MACE-MPA-0 (machine-learned potential) gives triclinic Ge4 O1 Se7 (P1) a bulk modulus of 16 GPa.
r²SCAN gives orthorhombic Al1 As3 In2 (Cmc2_1) a bulk modulus of 63 GPa.
PET-OMat-S (machine-learned potential) predicts that tetragonal Ag1 Al2 Cu1 Te4 (I-4) has a bulk modulus of 46 GPa.
PET-MAD-S 1.6 (machine-learned potential) predicts that tetragonal ordered ZnS0.2Se0.8 (I-4) has a bulk modulus of 63 GPa.
PET-OMAD-S (machine-learned potential) predicts that monoclinic Ag1 Pd8 Zn2 (C2/m) has a bulk modulus of 171 GPa.
EAM (force field) predicts that Pd2AuCu2 (C2/m) has a bulk modulus of 154 GPa.
PET-MAD-S 1.6 (machine-learned potential) gives Rb3KZnP2 (R3m) a bulk modulus of 17 GPa.
PET-OMAD-S (machine-learned potential) predicts that hexagonal Ag3 Au1 Ba1 Mg6 (P-6m2) has a bulk modulus of 49 GPa.
GGA-PBEsol gives tetragonal Hf5 Zn3 (P4/mmm) a bulk modulus of 121 GPa.
PET-OMat-S (machine-learned potential) predicts that orthorhombic ordered Ga0.25Al0.75Sb0.25P0.25As0.5 (Amm2) has a bulk modulus of 63 GPa.
BEEF-vdW gives orthorhombic Al4 As1 Cu2 P1 Se4 (C222) a bulk modulus of 65 GPa.
PET-MAD-S 1.6 (machine-learned potential) predicts that tetragonal ordered BaAu3Si0.5Ge0.5 (P4mm) has a bulk modulus of 68 GPa.
PET-MAD-S 1.6 (machine-learned potential) gives tetragonal Ca4 Mg1 Sr1 (P4/mmm) a bulk modulus of 17 GPa.
MACE-MPA-0 (machine-learned potential) predicts that tetragonal As1 Ti1 V1 (P4/nmm) (remark: doubtful: the cell is unstable against strain in DFT) has a bulk modulus of 138 GPa.
r²SCAN predicts that tetragonal Ac1 I1 O2 Sr1 (I4mm) has a bulk modulus of 36 GPa.
PET-OMat-S (machine-learned potential) gives tetragonal Ge1 Mg1 Ta1 (P4/nmm) a bulk modulus of 95 GPa.